Pb4Sn2S3Se3 (Cm) was studied in HLE17, where its calculated maximum bandgap in the neighbourhood of the Fermi energy equals 1.062 eV and its calculated HOMO-LUMO energy gap ΔE_HL equals 1.062 eV. Within SCAN+rVV10, the (0001) face of MgMn2F6 (R-3, rhombohedral) (10.1 Å thick) is found to have a magnetic moment per atom of 1.1 μ_B/atom. Within GGA-PBEsol, gold on the platinum site in Nb6PtAg (Pm-3, cubic) (1 in every 4 substituted) is found to have an electronic density of states near the Fermi level (within about 0.4 eV) of 1.077 states/eV per atom. Within r²SCAN, Ti2Pd2Ni2InAl (P-4m2, tetragonal) is found to have a unit cell dimension a of 4.285 angstrom and a c-axis lattice parameter of 6.334 angstrom. Ga7AlP2Sb6 (Cm, monoclinic) was studied in B3LYP, where its calculated maximum bandgap in the neighbourhood of the Fermi energy equals 0.231 eV and its calculated HOMO-LUMO energy gap ΔE_HL equals 0.231 eV. Within rVV10, a 2D form of Nb4GeSe8 (C2/m, monoclinic) (1-layer slab) is found to have an E_vac − E_F of 5.6 eV. A neutral indium-site vacancy in In4Sn5 (I4/mmm, tetragonal) (27-site supercell) was studied in r²SCAN, where its electronic density of states near the Fermi level (within about 0.4 eV) equals 0.456 states/eV per atom. Zirconium on the lanthanum site (site 1 of 2) in La6PtSe5 (C2/m, monoclinic) (1 in every 18 substituted) was studied in HSE, where its substitution energy E_sub equals 2.1 eV. Li substituting for Pd in Sr2Pd (I4/mmm) (1 in 9) was studied in r²SCAN, where its substitution energy E_sub equals 1.5 eV. Within SCAN, the (11-20) face of Cs2SiH6 (P-3m1, trigonal) (11.5 Å thick) (remark: doubtful: it includes the strain energy of another functional's geometry) is found to have a surface formation energy of 0.3 J/m2. Pb substituting for V in K2H2VOF5 (C2/c) (1 in 4) was studied in HSE12s (remark: doubtful), where its calculated maximum bandgap in the neighbourhood of the Fermi energy equals 2.591 eV. Within r²SCAN, the (110) face of Ir8Ni (I4/mmm, tetragonal) (11.4 Å thick) is found to have an E_vac − E_F of 5.6 eV.